compound; space group; case; theory; result
YScIn6; P4/mmm; -; DFT (r2SCAN); DOS near EF (about ±0.4 eV) 0.406 states/eV per atom
La3Rh18Ga2Si10; C2; closely spaced impurity pair; DFT (r2SCAN); "DOS near EF (about ±0.4 eV) 0.362 states/eV per atom; pair interaction energy E_int (negative values indicate attraction) 0.003 eV"
CoIrSi4; P4/mmm; Vac_Ir (q = 0), supercell size: 24 atoms; DFT-PBEsol; DOS near EF (about ±0.4 eV) 0.335 states/eV per atom
Zr2Fe2In; P4/mbm; Na substituting for Zr, 1 in 12; hybrid DFT (HSE06); "DOS near EF (about ±0.4 eV) 0.462 states/eV per atom; spin polarization P close to the Fermi level 0.23 %; net spin magnetic moment per cell 28.53 μ_B; largest on-site spin moment 3.131 μ_B"
CeS2; P4/nmm; P_S (8-fold site), 1 out of 16; MGGAC; "DOS near EF (about ±0.4 eV) 0.460 states/eV per atom; spin polarization P close to the Fermi level 69.01 %; largest on-site spin moment 0.824 μ_B"
Hf2GeAs3; P-4m2; Vac_As (q = 0) (8-fold site), supercell size: 24 atoms; DFT (r2SCAN); DOS near EF (about ±0.4 eV) 0.348 states/eV per atom
Co2Ni3Si10; I4/mmm; Al_Si (site 3 of 3), 2.5% Al doping; AM05; DOS near EF (about ±0.4 eV) 0.181 states/eV per atom
B2 TiRu; -; Ni_Ru, 1 out of 16; MGGAC; DOS near EF (about ±0.4 eV) 0.373 states/eV per atom
AuCu3-type YPd3; -; -; HISS; DOS near EF (about ±0.4 eV) 0.238 states/eV per atom
B3N2As; P3m1; Vac_N (q = 0) (site 3 of 4), supercell size: 48 atoms; HSEsol; DOS near EF (about ±0.4 eV) 0.052 states/eV per atom
W2B; I4/mcm; -; AM05; DOS near EF (about ±0.4 eV) 0.545 states/eV per atom
Sb3Se4; R-3m; -; HSE06+D3(BJ); DOS near EF (about ±0.4 eV) 0.333 states/eV per atom